Computed values

## RbNa2CuO2 (space group Pnnm)
r2SCAN results
remark: doubtful
hole effective mass (harmonic mean over directions): 4.999 m_0

## Cs2SrHgCl6 (space group #225)
r2SCAN results
remark: doubtful: two programs disagree under PBEsol
hole effective mass (harmonic mean over directions): 0.941 m_0

## CaLiP (space group P63/mmc)
rMS-RPBEl results
hole effective mass (harmonic mean over directions): 0.314 m_0

## Mg2Cd2SeTe3 (space group #38)
PBEsol results
hole effective mass (harmonic mean over directions): 0.288 m_0
G_Hill: 13.16 GPa
Hill Young's modulus EH: 35.62 GPa
νH: 0.353
vL (polycrystal): 3.488 km/s

## Ba2ZrPdO6 (space group #225)
mBEEF results
hole effective mass (harmonic mean over directions): 2.889 m_0

## NaMgVO4 (space group #63)
MS1 results
hole effective mass (harmonic mean over directions): 2.952 m_0

## K6Au2SeS3 (space group #146)
PBEsol results
remark: doubtful
hole effective mass (harmonic mean over directions): 2.972 m_0

## SrCaS2 (space group R-3m)
LDA results
hole effective mass (harmonic mean over directions): 0.485 m_0

## SrCaAuAs (space group #216)
TASK results
hole effective mass (harmonic mean over directions): 0.172 m_0

## Ra2TlTaO6 (space group #225)
AM05 results
remark: doubtful
hole effective mass (harmonic mean over directions): 0.755 m_0

## ZnPb3Sn2Te6 (space group C2/m)
r2SCAN results
remark: doubtful
hole effective mass (harmonic mean over directions): 0.108 m_0

## Rb4IrO4 (space group C2/m)
r2SCAN results
remark: doubtful
hole effective mass (harmonic mean over directions): 7.490 m_0

## Na3WO3F3 (space group #146)
PBEsol results
remark: doubtful
hole effective mass (harmonic mean over directions): 9.161 m_0

## Ca2MgPAs (space group #36)
r2SCAN results
hole effective mass (harmonic mean over directions): 1.258 m_0

## Mg3HfZr2N6 (space group #12)
PBEsol results
hole effective mass (harmonic mean over directions): 0.475 m_0
G_Hill: 133.5 GPa
Hill Young's modulus EH: 324.1 GPa
highest Gamma-point phonon wavenumber of the calculated cell: 632.0 cm-1
νH: 0.214
vL (polycrystal): 7.589 km/s

## Mg2PAt (space group I-42d)
PBEsol results
hole effective mass (harmonic mean over directions): 1.021 m_0
G_Hill: 10.00 GPa
Hill Young's modulus EH: 27.20 GPa
single-crystal elastic constant C11: 38.88 GPa
single-crystal elastic constant C12: 27.17 GPa